Computed values

tetragonal (P42/nmc) phase of Hf0.5Zr0.5O2 doped with Lu on 6.25% of cation sites, with 1.56% of the O sites vacant for charge compensation, in-plane cell vectors of the polar phase's (111) plane scaled by 0% biaxial strain, own orientation of lowest energy, one special quasi-random Hf15Zr15Lu2O63 cell
functional: r2SCAN+rVV10
remark: not checked against measurements
average ion-clamped dielectric constant ε_∞: 4.88

wurtzite Al0.67Sc0.33N with Ga on 16.7% of the cation sites, (0001) film at +1% biaxial strain, one quasi-random Al24Sc16Ga8N48 cell
functional: PBEsol
remark: not checked against measurements
unit-cell edge length a: 3.306 Å
c: 4.970 Å

the gas-phase reaction GeMe3(Me-amd) → GeMe2(Me-amd) + Me, Me-amd: N,N'-dimethylacetamidinato
functional: ωB97M-V//PBE0-D3(BJ)
BDE at 298 K: 334.5 kJ mol⁻¹
free energy change ΔG for the reaction at 298 K, 1 bar: 283 kJ mol⁻¹
free energy change ΔG for the reaction at 500 K, 1 bar: 248 kJ mol⁻¹
free energy change ΔG for the reaction at 700 K, 1 bar: 213 kJ mol⁻¹

N-adsorbed Ni(100) (θ = 8.3 N/nm², initially adsorbate-free surface), surface unit cell of 0.96 nm²
functional: rev-vdW-DF2//r2SCAN+rVV10
remark: its electronic state is in doubt; r2SCAN+rVV10 missed its lab check on level shifts
vacuum level relative to the Fermi level: 5.46 eV
work function change upon surface modification: 0.27 eV

elementary step SiH2I* → SiHI* + H* on the Si-terminated (011) surface of MnP-type RhSi (axes b < a < c)
functional: optB88-vdW//rev-vdW-DF2
remark: not checked against measurements
surface reaction energy ΔE, each adsorbate in its own cell: -0.11 eV

amorphous In-Ga-Zn-O (In:Ga:Zn = 4:2:3), O atom (neighbours Ga at 1.89 Å (which has 5 O), In at 2.08 Å (6 O), In at 2.12 Å (6 O); 2.73 Å from the defect) at interstitial H (charge -1; as H on metal; nearest metals In at 1.7 Å, In at 2.4 Å, In at 3.1 Å, Zn at 3.3 Å and Zn at 3.6 Å)
functional: HSE06 on r2SCAN geometries
remark: such values missed their lab check; a learned potential made the glass; usually not the lowest form at this charge
¹⁷O QCC (C_Q): 3.60 MHz
EFG tensor asymmetry: 0.61

zinc monoxide (ZnO), interstitial Cu, charge state +1, free-carrier scattering neglected, directionally averaged
functional: HSE06 (partly with r2SCAN force constants) + T-matrix and Boltzmann transport
remark: the same calculation in r2SCAN missed its lab check on dopants that give free carriers; the defect's scattering is probably a little low
κ_L at 300 K with 1 × 10¹⁷ defects/cm³: 54.1 W/m-K
lattice thermal conductivity κ_L (300 K, 1e18 defects/cm³): 53.5 W/m-K
phonon contribution to the thermal conductivity at 300 K with 1 × 10¹⁹ defects per cm³: 49.0 W/m-K
lattice thermal conductivity at 300 K for a defect concentration of 1 × 10²⁰ cm⁻³: 32.9 W/m-K
κ_ph (T = 300 K, n_def = 1 × 10²¹ cm⁻³): 14.1 W/m-K

SiH3Cl on Ni/Si-terminated NiSi(111) with 2.6 preadsorbed Si atoms per nm², 1.16 nm² surface supercell
functional: optB88-vdW//rev-vdW-DF2
remark: the same calculation in rev-vdW-DF2 missed its lab check on clean surfaces
adsorption energy ΔE_ads (exothermic negative): -0.41 eV
E_ads − E_ads(clean surface), positive if weaker: 0.00 eV

monoclinic hafnium(IV) oxide, Bi dopant on a Hf site, net magnetization 0 μB (q = +1), 1 μB (q = 0)
functional: DD-r2SCAN
remark: one charge is never the lowest (negative U)
offset ΔQ of the potential energy curve minima for charge states +1 and 0: 1.62 amu^½ Å
largest single-atom relaxation between charge states +1 and 0: 0.14 Å

gaseous CBrI3⁻, doublet, anion of: bromotriiodomethane
functional: ωB97X-D3(BJ)
C–Br distance: 1.936 Å
shortest center-to-ligand C-I distance: 2.135 Å
longest center-to-ligand C–I distance: 2.645 Å
minimum Br-C-I angle: 109 degrees
largest Br–C–I bond angle: 110 degrees
min ∠I-C-I: 109 degrees

B/P co-doped amorphous silica (3 B and 2 P per 14 Si, Si28B6P4O75 supercell), reaction P-O + NH3 → P-NH2 + H-O of one molecule with one P-O bond, at one 1.58 Å bond picked as typical, with the attacked P bonded to 4 O, and the leaving O to 1 B and 1 P at an angle of 140° to the bond, before the molecule comes
functional: r2SCAN+rVV10
remark: the glass is a bond-switching model
QTAIM charge of the attacked P center: 3.77 e
Bader effective charge of the departing O atom: -1.59 e

a-Si3N4 slab terminated by NH2 (4.3 nm⁻²) and NH (4.3 nm⁻²), reaction [C4H10O3Si]H* + HfCl4 → [C4H10O3Si]HfCl3* + HCl at a full inhibitor layer of butyltrihydroxysilane (bound by Si(nBu)(OH)3 + NH2* → SiC4H11O3* + NH3; 3.4 per nm²), less one molecule per cell,, 1.16 nm² surface unit cell
functional: HSE06-D3(BJ)//r2SCAN+rVV10
remark: not checked against measurements; its edge-sharing tetrahedra may be unusually reactive; one patch of a glass that a learned potential made; the reference layer relaxed to a lower form; the slab has a lower form
reaction energy from the separated reactants to the adsorbed products: -0.93 eV
energy of the separated products relative to the separated reactants: -0.60 eV

HfO2/SiO2 bilayer on Si(001), interface 3, the second interface of SiO2 with HfO2
functional: HISS
remark: one small model of the interface; the same calculation in HSE06 missed its lab check
hole barrier from the VBM of amorphous SiO2 to the VBM of amorphous HfO2 (valence band offset): -0.75 eV
conduction band edge offset between amorphous SiO2 and amorphous HfO2 (positive when the SiO2 edge is lower): -1.44 eV

reaction of adsorbed NH3 with adsorbed Cl to give adsorbed NH2 and adsorbed HCl on Rh(111) pre-covered with 6.0 Cl atoms per nm², 1.01 nm² surface supercell
functional: r2SCAN+rVV10//rev-vdW-DF2
remark: the same calculation in rev-vdW-DF2 missed its lab check on clean surfaces' barriers; the slab's lower magnetic state isn't used
activation energy relative to the separately adsorbed reactants: 2.13 eV
activation barrier for the back reaction starting from separately adsorbed products: 0.65 eV

IrH⁺ + F + 2e⁻ channel in electron ionization of gaseous IrHF
functional: CCSD(T)//ωB97X-D3(BJ)
remark: not checked against measurements; a ground state's spin is unsure
minimum energy thermochemically required for the reaction at 0 K: 12.64 eV

anatase TiO2:Hf (1 Hf_Ti per 8 f.u.), (101) thin film, 0% in-plane biaxial strain, P-42m, in the ideal anatase cell setting
functional: PBEsol
remark: the same calculation in r2SCAN+rVV10 missed its lab check; r2SCAN+rVV10 missed a lab check of how strain shifts anatase's soft mode
ω_soft (E ∥ a): 88 cm^-1
b-axis soft-mode frequency: 88 cm^-1
soft-mode wavenumber along c: 294 cm^-1
fraction of the a-axis ionic permittivity due to the soft mode: 0.36
relative contribution of the soft mode to the lattice dielectric constant along b: 0.33
soft-mode fraction of the ionic dielectric constant along c: 0.42

α-cristobalite SiO2 (101) with silanol number α_OH = 4.9 nm⁻² (single silanols), Al atom (bonded to Cl, and to O of the surface) of intact adsorbed AlCl, surface coverage 0.61 nm⁻²
functional: r2SCAN ΔSCF on r2SCAN+rVV10 geometries
remark: not checked against measurements; at best metastable, as a reacted form is lower
core-level Al 2p3/2 binding-energy shift (relative to Al bonded to Cl in gaseous aluminium monochloride): -1.94 eV
initial-state part of the Al 2p3/2 shift (relative to Al bonded to Cl in gaseous aluminium monochloride): -0.65 eV
final-state (screening) part of the Al 2p3/2 shift (relative to Al bonded to Cl in gaseous aluminium monochloride): -1.29 eV

amorphous In-Ga-Zn oxide (In:Ga:Zn = 1:1:4), O atom (bonded to 2 In, 1 Ga and 1 Zn; 3.74 Å from the defect) at interstitial H (charge -1; as a hydroxyl; nearest metals Ga at 2.5 Å, Zn at 2.6 Å, Zn at 2.6 Å, In at 2.6 Å and Zn at 2.7 Å)
functional: r²SCAN
remark: not checked against measurements; a learned potential made the glass; it may ionize in a larger cell; metals trap two of the electrons, and in HSE06 such forms are almost never as stable as charge +1; without the cell's charged background, about 0.2 eV higher per unit of positive charge; with the core hole its sign may differ
O 1s BE shift (initial state only) vs. mean O BE of the defect-free film: -0.20 eV
ΔE_B(O 1s, initial state) with respect to the same site in the defect-free cell: 0.08 eV

Si solute at the Σ5(310)[001] STGB in fcc Al, optimal segregation site, A = 1.01 nm² per solute atom
functional: r²SCAN
minimum Si-Al distance from the solute: 2.53 Å
net Bader charge of the Si solute: -2.08 e
volume of the Voronoi polyhedron around the Si solute: 16.3 Å^3

Si(NHSiH3)2(NH2)-NH2 + H2O reaction in aqueous solution (Si–N cleavage, silicon nitride cluster model), associative pathway in pure water, 3 extra explicit H2O
functional: ωB97M-V/SMD//B3LYP-D4
remark: this method missed its lab check
electronic energy ΔE of the prereaction complex referenced to the free reactants: -36.3 kJ mol⁻¹
electronic energy of transition state 1 (silicon–oxygen bond formation) referenced to the infinitely separated reactants: 30.7 kJ mol⁻¹
electronic energy ΔE of the addition intermediate referenced to the free reactants: -69.0 kJ mol⁻¹
electronic energy of TS2 (Si-N bond cleavage) relative to the separated reactants: -56.8 kJ mol⁻¹
product complex (PC) electronic energy relative to infinitely separated reactants: -81.2 kJ mol⁻¹

H_i in a-Ga-Zn-O (Ga:Zn = 2:1), E_F − E_CBM = 0, Δμ = 0 with respect to ½H2
functional: r²SCAN
remark: a learned potential made the glass; not checked against measurements
site-to-site standard deviation of the formation energy in charge state +1: 0.23 eV
site-to-site standard deviation of the formation energy in charge state -1: 0.38 eV
intersite standard deviation of the energy of formation at charge -1 (hydride centres only at charge -1): 0.35 eV

neutral P atom interacting with a neutral As atom in vacuum, lowest electronic state found, classical scattering, repulsive part of the potential, As projectile on a stationary P target, lab-frame energy
functional: scalar-relativistic r2SCAN
remark: not checked against measurements
S_n(E = 342 eV): 483 eV Å²
S_n(E = 1026 eV): 835 eV Å²
S_n(E = 3419 eV): 1420 eV Å²
S_n(E = 10257 eV): 1980 eV Å²

TiO2:Al,Ta (rutile, 1 Al_Ti + 1 Ta_Ti in 8 f.u.), lowest-energy ordering found, (110) film commensurate with its MoO2 substrate, monoclinic Cm, ideal rutile axes chosen so that a ≤ b, single domain, mechanically clamped response at 0 K
functional: r2SCAN+rVV10 with PBEsol's Born charges and ε∞
remark: this method missed its lab check; for one orientation of the dopants; the cell is polar, so this may be a frozen ferroelectric's response; undoped rutile TiO2 comes out much too soft
large-signal ε_r (E ⊥ film plane, ±1 MV/cm): 75.9
field-induced polarization perpendicular to the film at 1 MV/cm: 6.63 μC/cm²
out-of-plane energy storage density at 1 MV/cm: 3.23 J/cm³

amorphous In-Ga-Zn-O (In:Ga:Zn = 2:2:1), Zn atom (bonded to 4 O at 1.93 to 2.11 Å), quenched structure 6, no defects
functional: HSE06 on r2SCAN geometries
remark: such values missed their lab check; a learned potential made the glass
⁶⁷Zn quadrupole coupling C_Q (eQV_zz/h): 25.9 MHz

epitaxial V strained to the in-plane lattice of Nb(110)
functional: PBEsol
remark: the same calculation in r2SCAN+rVV10 missed its lab check on wetting; the program warned about an electronic state
binding energy per atom of the first monolayer relative to free atoms (positive = bound): 5.58 eV

a-Al2O3 (7.2 OH/nm²), reaction MoCl5 → MoCl4* + Cl* at a full inhibitor layer of methanesulfonic acid (bound by MeSO3H + OH* → CH3SO3* + H2O; 3.6 per nm²), 1.11 nm² supercell, gas pressure 10 Pa
functional: transition-state theory on r2SCAN+rVV10
remark: not checked against measurements; a surface atom is drawn up, over an unknown barrier; one patch of a glass that a learned potential made; the product can fall back, so it assumes a further step that takes 1 s; the slab has a lower form; with estimated vibrations
log10 of the site-normalized net reaction rate in s⁻¹ at 250 °C, with competing channels neglected: -18.3
log10 of the site-normalized net reaction rate in s⁻¹ at 400 °C, with competing channels neglected: -14.8
log10 of the site-normalized net reaction rate in s⁻¹ at 550 °C, with competing channels neglected: -13.8

amorphous InGaZnO4, O atom (bonded to 1 In, 1 Ga and 1 Zn; 2.78 Å from the defect) at interstitial H (charge +1; as a hydroxyl; nearest metals Zn at 2.5 Å, Zn at 2.5 Å, In at 2.6 Å, Zn at 2.7 Å and Ga at 3.1 Å)
functional: LAK on r2SCAN geometries
remark: such values missed their lab check; a learned potential made the glass; includes a lasting rearrangement of the glass
¹⁷O QCC (C_Q): 4.40 MHz

Ti in place of Hf at the 180° domain wall on (010) in polar orthorhombic (Pca21) HfO2, with the tetragonal pattern reversed and the polar layers in register, which is locally Pbca, charge 0, defect at (0, 0, 0) of the non-polar parent's cell, one defect per 53 Å² of wall, wall moving with oxygen crossing the cation plane
functional: r2SCAN on r2SCAN+rVV10 geometries
remark: not checked against measurements
activation energy for the domain wall to step through the defect (easier direction): 0.752 eV
E_b (wall step through the defect, harder direction): 0.757 eV
overall energy barrier for the domain wall to pass the defect, easier direction: 0.907 eV
maximum cumulative energy rise as the domain wall passes the defect, harder direction: 0.907 eV
domain-wall motion barrier without the defect, for the same wall area: 0.856 eV

monoclinic ZrO2 [P21/c], N on O's site, charge +2, spin 1/2, on the O site with 3 Zr at a mean 2.09 Å, about C1 symmetry, nucleus: Zr with 7 O at 2.03 to 2.29 Å, 3.12 Å from the atom with the most spin
functional: DD-PBE0 on HSE06 geometries
remark: the isotropic part is numerically unsure by about 3 MHz; the isotropic part lacks core polarization
⁹¹Zr isotropic hyperfine coupling constant: -18.1 MHz

indium zinc oxide (amorphous, 1 In per 2 Zn), O atom (bonded to 1 In and 2 Zn; 3.40 Å from the defect) at an O vacancy holding one H (charge +1; as H on metal; the missing O was bonded to 2 In and 2 Zn; nearest metals Zn at 2.0 Å, Zn at 2.1 Å, In at 2.1 Å, In at 2.4 Å and Zn at 3.4 Å)
functional: HSE06 on r2SCAN geometries
remark: such values missed their lab check; a learned potential made the glass
¹⁷O QCC (C_Q): 5.16 MHz

a-Ta2O5 (4.7 OH/nm²), bis(ethylcyclopentadienyl)ruthenium adsorbed on a full inhibitor layer of acetic acid (bound by AcOH + OH* → C2H3O2* + H2O; 3.9 per nm²), 1.27 nm² surface unit cell
functional: transition-state theory on rev-vdW-DF2//r2SCAN+rVV10
remark: not checked against measurements; one patch of a glass that a learned potential made; the slab has a lower form; with estimated vibrations
Arrhenius activation energy of molecular desorption at 250 °C: 0.60 eV
base-10 logarithm of the rate constant for desorption of the intact molecule in s⁻¹ at 150 °C: 11.1
base-10 logarithm of the rate constant for desorption of the intact molecule in s⁻¹ at 250 °C: 12.5

Ir(acac)3 adsorbed on bare Ir(111), adsorbed as the whole molecule, 0.63 per square nanometre
functional: rev-vdW-DF2
remark: the same calculation in r2SCAN+rVV10 missed its lab check
adsorbate binding energy E_b (more negative = stronger binding): -1.84 eV